We ran HSE06+D3 on Xe (xenon) in Im-3m, #229 (+2.4% [001]/[110] shear strain) and found that its average distance from each atom to its closest neighbor is 4.508 Å. When Bi$_{2}$MgO$_{4}$ in C2/m, #12 is calculated with HSE06 hybrid DFT, the cell parameter a is 11.64 Å, the cell length b is 3.267 Å, the lattice parameter c is 6.553 Å, the density is 8.199 g/cm3, the average distance from each atom to its closest neighbor is 2.142 Å and the angle between the a and c axes of the conventional cell is 124.6 degrees. We ran DD-RSH-CAM on NaBrF$_{2}$ in R-3m, #166 (-1.2% isotropic strain within the (0001) plane) and found that its calculated E$_{gap}$ is 5.9 eV. We ran DFT (PBEsol) on Pd$_{5}$VSi in P4/mmm, #123 and found that its DOS within ~0.2 eV of E$_{F}$ is 0.654 states/eV per atom, its spin polarization near E$_{F}$ is 84.26 %, its Voigt–Reuss–Hill shear modulus is 82.62 GPa, its E$_{VRH}$ is 217.7 GPa, its elastic stiffness constant C$_{11}$ is 287.0 GPa and its elastic stiffness constant C$_{12}$ is 167.3 GPa. We ran LAK on CuCoRu$_{6}$ in Pm-3, #200 and found that its DOS within ~0.2 eV of E$_{F}$ is 1.060 states/eV per atom, its spin polarization near E$_{F}$ is 2.25 % and its largest local magnetic moment (spin contribution) is 2.083 μ_B. We ran DFT (PBEsol) on Pd$_{4}$V$_{3}$Ta in Amm2, #38 and found that its volume is 14 Å3/atom. We ran r2SCAN meta-GGA on FeCaSi$_{2}$ in Cmcm, #63 (P = 5 GPa) and found that its total magnetic moment per atom is 0.0 μ_B/atom. We ran N12-SX on Sc5CuSe6S2 in R3m and found that its calculated lowest direct band-gap energy E$_{dir}$ is 1.890 eV. We ran r2SCAN meta-GGA on In$_{4}$N$_{3}$P in Cm, #8 (under biaxial strain of +2.4% in the (001) plane, other dimensions fixed) and found that its average distance from each atom to its closest neighbor is 2.251 Å, its shortest center-to-vertex distance in the P coordination polyhedron is 2.470 Å and its largest P–ligand distance in the first coordination shell is 2.516 Å. When Cu$_{2}$TiCo$_{2}$ in R-3m, #166 is calculated with DFT (PBEsol), the density is 8.379 g/cm3, the average distance from each atom to its closest neighbor is 2.507 Å, the cell parameter a is 2.574 Å, the lattice parameter c is 30.34 Å and the ⟨d⟩ from the Ti site to its 12 NNs is 2.541 Å. When GaVO4 in Cmcm (+1.5% uniaxial strain along [100], other dimensions held) is calculated with HSE06+BSE, the ground-state direct-exciton binding energy is 1.124 eV, the lowest bright exciton energy is 3.910 eV and the BSE refractive index at 589 nm is 2.152. We ran PET-OMat-S (machine-learned potential) on TlScAg$_{2}$S$_{4}$ in I-4, #82 and found that its compression modulus is 51 GPa. When Ga2STe2 in Imm2 (-0.75% biaxial strain in the (100) plane) is calculated with r2SCAN meta-GGA, the conduction-band effective mass is 0.30 m0. We ran PBEsol+DMFT on PtCo$_{2}$Hf$_{2}$ in P4/mbm, #127 and found that its calculated E$_{gap}$ is 0.0 eV. We ran SG4 on antiperovskite Li$_{3}$SeH (-0.5% isotropic strain within the (111) plane) and found that its strain energy per atom is 0.327 meV per atom and its mean in-plane stress σ$_{∥}$ (positive = tensile) is -0.555 GPa. We ran r2SCAN meta-GGA on Bi$_{2}$SnIn$_{9}$ in P4/mmm, #123 and found that its volume is 28 Å3/atom.